Computed values

## NbW2CN2 (space group P-6m2)
r2SCAN meta-GGA results
density of states within about 0.2 eV of the Fermi energy: 0.285 states/eV per atom
G_VRH: 250.4 GPa
E_VRH: 616.0 GPa
elastic constant C11: 704.5 GPa
elastic constant C12: 201.0 GPa
elastic constant C13: 190.9 GPa

## AgCd (space group Pm-3m), at 3 GPa
DFT (PBE) results
density of states within about 0.2 eV of the Fermi energy: 0.244 states/eV per atom
mean Fermi velocity ⟨v_F⟩: 14.74 10⁵ m/s
free-carrier plasma energy averaged over all directions: 9.325 eV
⟨ρλ⟩ (orientational average): 8.805 10⁻¹⁶ Ω m²